Simulation summary

| crystal | symmetry | system | functional | result | lab value |
|---|---|---|---|---|---|
| Ca2MnF6 | #136 | - | r²SCAN+U+rVV10 | crystallographic density D_x 3.12 g/cc; energy relative to the most stable decomposition products 73 meV atom⁻¹ | - |
| Ti36In18CN17 | #164 | NM calculation | r²SCAN | crystallographic density D_x 6.50 g/cc; E_coh per atom 5.37 eV/atom; density of states at the Fermi level 0.541 per eV per atom | - |
| CeCoGa | C2/m | - | r²SCAN | crystallographic density D_x 8.20 g/cc; energy relative to the most stable decomposition products -90 meV atom⁻¹; E_coh per atom 4.37 eV/atom; density of states at the Fermi level 0.64 per eV per atom | - |
| Y5Mo2O12 | #5 | - | r²SCAN+U+rVV10 | crystallographic density D_x 5.52 g/cc; energy relative to the most stable decomposition products -5 meV atom⁻¹ | - |
| Zr2TaSi2 | #127 | - | r²SCAN | crystallographic density D_x 7.91 g/cc; energy relative to the most stable decomposition products -12 meV atom⁻¹; E_coh per atom 6.62 eV/atom; density of states at the Fermi level 0.35 per eV per atom | - |
| CsTmCdTe3 | #63 | - | r²SCAN+rVV10 | crystallographic density D_x 6.05 g/cc; energy relative to the most stable decomposition products -17 meV atom⁻¹ | density = 6.036 g/cm³ (orthorhombic, calculated from X-ray cell) |
| Ca16AuSi7O32 | #8 | - | r²SCAN | crystallographic density D_x 3.29 g/cc; energy relative to the most stable decomposition products 54 meV atom⁻¹; E_coh per atom 5.97 eV/atom | - |
| PtTl | #194 | - | r²SCAN | crystallographic density D_x 15.23 g/cc; energy relative to the most stable decomposition products -44 meV atom⁻¹; E_coh per atom 4.05 eV/atom; density of states at the Fermi level 0.30 per eV per atom | - |
| NdIr3Si2 | Imma | - | r²SCAN | crystallographic density D_x 13.15 g/cc; energy relative to the most stable decomposition products -16 meV atom⁻¹; density of states at the Fermi level 0.21 per eV per atom | - |
| LaAlO3 | #74 | - | r²SCAN | crystallographic density D_x 6.51 g/cc; energy relative to the most stable decomposition products -69 meV atom⁻¹; E_coh per atom 6.83 eV/atom | LaAlO3 (perovskite, R-3c): density = 6.532 g/cm³ (from unit-cell volume) |
| CdI2-type VI2 | - | - | r²SCAN+rVV10 | crystallographic density D_x 5.28 g/cc; energy relative to the most stable decomposition products -164 meV atom⁻¹; E_coh per atom 3.47 eV/atom | density = 5.25 g/cm³ (X-ray density), cohesive energy = 3.4 eV per atom (heats of formation) |
| Mg2PtSi | #194 | - | r²SCAN | crystallographic density D_x 6.70 g/cc; E_coh per atom 4.11 eV/atom; density of states at the Fermi level 0.204 per eV per atom | - |
| AgGaTe2 | I-42d | - | r²SCAN | crystallographic density D_x 5.85 g/cc; energy relative to the most stable decomposition products -40 meV atom⁻¹; E_coh per atom 2.90 eV/atom | density = 5.96 g/cm³ (chalcopyrite), cohesive energy = 2.81 eV per atom (mass spectrometry) |
| ordered GeTe0.25Se0.75 | #160 | - | r²SCAN+rVV10 | crystallographic density D_x 5.56 g/cc; energy relative to the most stable decomposition products 65 meV atom⁻¹; E_coh per atom 3.49 eV/atom | - |
| FeGa15Si16O48 | #157 | - | r²SCAN | crystallographic density D_x 4.20 g/cc; energy relative to the most stable decomposition products 83 meV atom⁻¹; E_coh per atom 5.67 eV/atom | - |
| MgPdAl | #194 | - | r²SCAN | crystallographic density D_x 5.44 g/cc; energy relative to the most stable decomposition products 55 meV atom⁻¹; E_coh per atom 3.75 eV/atom; density of states at the Fermi level 0.28 per eV per atom | - |